First-principles data

monoclinic Ag in Cm / r2SCAN+rVV10 / magnetic moment per atom: 0.00 μB/atom
tetragonal Ni$_2$Pt$_2$Zn$_3$Ge(001) in P4/mmm, non-spin-polarized / r2SCAN meta-GGA / specific surface energy: 1.23 J/m^2